Neutral germanium on the tin site (Ge_{Sn}) (next to 4 Ge) in ordered Sn0.25Si0.25Ge0.5 (Amm2, orthorhombic) (32-atom cell) was studied in HSE12, where its calculated maximum gap around the Fermi energy equals 0.646 eV and its calculated energy of the lowest unoccupied state relative to the highest occupied state equals 0.646 eV. Iron replacing silicon (Fe_{Si}) (site 2 of 3) in HP2-silicon disulfide (1 in 12) was studied in DD-r²SCANH (remark: doubtful: the run may have ended in a false, metastable or unconverged electronic or spin state), where its calculated maximum gap around the Fermi energy equals 1.642 eV, its calculated energy of the lowest unoccupied state relative to the highest occupied state equals 1.642 eV, its net spin magnetization integrated over the cell equals 2 μB and its highest spin magnetic moment among all atomic sites equals 2.360 μB. The (001) facet of Pb2HgBr4 (C2/m, monoclinic) (14.4 Å film) was studied in HSE06, where its IP equals 6.9 eV. Within r²SCAN+D3(BJ), chlorine replacing oxygen (Cl_{O}) (next to 1 Ge) in melilite-type MgBa2Ge2O7 (1 in 14) is found to have a net spin magnetization integrated over the cell of 1 μB and a highest spin magnetic moment among all atomic sites of 0.142 μB. The (001) surface of rock-salt KBr (Fm-3m) (16.4 Å film) was studied in SCAN, where its surface energy γ equals 0.1 J m⁻². TiWSi2 (Pmn21, orthorhombic) was studied in r2SCAN, where its formation energy from the elements equals -0.4 eV/atom. The (110) facet of GaIn2Te3 (I4/mmm, tetragonal) (12.1 Å film) was studied in r2SCAN, where its mean nearest-neighbor separation equals 2.954 Å, its slab thickness d between the centres of the outermost atoms equals 9.823 Å and its minimum nearest-neighbour distance equals 2.791 Å. The (11-20) facet of AlAgCo2 (P3m1, trigonal) (4.0 Å film) was studied in r2SCAN, where its vacuum work function equals 4.4 eV. Within BEEF-vdW, titanium replacing niobium (Ti_{Nb}) (site 1 of 2) in RhNb (P2/m, monoclinic) (1 in 12) is found to have an average DOS within approximately ±0.4 eV of the Fermi level of 0.872 states/eV per atom. Neutral gold on the indium site (Au_{In}) in InCu4Au (F-43m, cubic) (24-atom cell) was studied in LAK, where its average DOS within approximately ±0.4 eV of the Fermi level equals 0.315 states/eV per atom. Within MS0, PbNbO3 (Pm-3m) is found to have an average DOS within approximately ±0.4 eV of the Fermi level of 0.365 states/eV per atom. A neutral Li vacancy (8-fold site) in Li9NS3 (Pm-3m) (52-atom cell) was studied in LDA, where its calculated maximum gap around the Fermi energy equals 2.497 eV and its calculated energy of the lowest unoccupied state relative to the highest occupied state equals 0.000 eV.